Crystal	Space group	System	Method	Result	experimental value
tetragonal SnAlNaS₄	I4̄	-	DFT (r2SCAN)	calculated Eg (direct) 3.267 eV	-
CdZnIn4O8	R3m	+1.6% biaxial strain in the (0001) plane	r²SCAN-L	calculated Eg (direct) 0.650 eV	-
monoclinic Cd₂KCsSPo₂	Cm	+3.6% biaxial strain in (001), no Poisson relaxation	hybrid DFT (HSE06)	calculated Eg (direct) 1.591 eV; elastic strain energy 11.10 meV per atom; ⟨σ∥⟩ (tension positive) 1.188 GPa	-
monoclinic LaSbO₄	C2/c	using the LaBiO₄ cell parameters	hybrid DFT (HSE06)	calculated Eg (direct) 3.892 eV	-
rhombohedral In₂O₃	R3m	-	WC	calculated Eg (direct) 0.908 eV	In2O3 (Ia-3): optical gap 3.75 eV (direct, undoped)
monoclinic AcLaLi₄K₂As₄	C2/m	+1% biaxial strain in (001), no Poisson relaxation	DFT (PBEsol)	calculated Eg (direct) 1.014 eV	-
Ba2IrH5	I4mm	-	HSE12s	calculated Eg (direct) 0.684 eV	-
monoclinic Y₂C₃N₆	C2/m	+2.4% (001) biaxial strain	hybrid DFT (HSE06)	calculated Eg (direct) 3.843 eV; elastic strain energy 7.361 meV per atom; ⟨σ∥⟩ (tension positive) 3.700 GPa	-